Calculated properties

| Compound | Space group | System | Theory | Result |
|---|---|---|---|---|
| BaVF6 (barium vanadium fluoride) | R-3m, #166 | (11-20) surface, 7.4 Å thick | PBEsol | largest atomic spin magnetic moment 0.794 μ_B |
| Zr4NS | I4_1md, #109 | - | r²SCAN | average volume per atom 18.6 Å³/atom |